According to r²SCAN, NiCu2Au in Pmmm has a ρλ along the worst axis of 11.1 ×10⁻¹⁶ Ω m². According to r2SCAN+rVV10, GdSbAt6 in C2 has a 5p-projected electron count per Sb site in the occupied bands of 2.5, a VBM-referenced center of mass of the occupied Sb 5p partial DOS of -3.43 eV, a 6p-projected electron count per At site in the occupied bands of 5.2 and a VBM-referenced center of mass of the occupied At 6p partial DOS of -1.61 eV. According to r²SCAN, Ti3Ni2Rh2 in C2/m has an unscreened Drude plasma frequency ħω_p of 2.85 eV, a minimum unscreened plasma energy over polarizations of 2.51 eV, an energy of the lowest plasmon mode of 12.69 eV, a solar absorptance of an opaque sample of 40 %, a light transmittance τv of a 10 nm layer of 15 % and a width of the energy range where the principal components of Re ε differ in sign of 0.00 eV. At the r²SCAN level, BaAg2Bi2O6 in C2/m shows a solar absorptance of an opaque sample of 80 %, a light transmittance τv of a 10 nm layer of 82 %, a width of the energy range where the principal components of Re ε differ in sign of 0.50 eV and an avg. Im ε_inter for λ from 800 to 2500 nm of 5.1.